| Crystal | Space group | Theory | Result |
|---|---|---|---|
| Ag₆Sb₃Sn₆Te₁₆W | R-3m, #166 | r²SCAN | crystal density 7.17 g/cm^3; energy relative to competing phases 82 meV/atom; cohesive energy E_c 2.86 eV atom⁻¹; density of states at the Fermi energy 0.44 per eV per atom |
| BaBe2N2 | I4/mcm | r2SCAN+rVV10 | crystal density 4.57 g/cm^3; energy relative to competing phases -109 meV/atom; cohesive energy E_c 5.11 eV atom⁻¹ |
| CsPd2Sb2 | I4/mmm | r2SCAN+rVV10 | crystal density 6.68 g/cm^3; energy relative to competing phases 66 meV/atom; cohesive energy E_c 3.51 eV atom⁻¹; density of states at the Fermi energy 0.47 per eV per atom |
| Ti8P9 | P63/mmc | r²SCAN | crystal density 4.08 g/cm^3; energy relative to competing phases 32 meV/atom; cohesive energy E_c 5.20 eV atom⁻¹; density of states at the Fermi energy 0.40 per eV per atom |